Computed values

Formula & Symmetry & Method & Result \\
\hline
ScPaS3 & Cmcm & r2SCAN & m$_h$* along a 1.9 m0; hole effective mass along the b axis 6.5 m0; hole eff. mass (c direction) 13 m0 \\
CaCu(CO$_3$)$_2$ & P$\bar{1}$, No. 2 & r2SCAN & m$_h$* (11° from b*) 2.4 m0; hole effective mass m$_h$* at 22° from [100] 5.4 m0; m$_h$ at 7° to [001] 12 m0 \\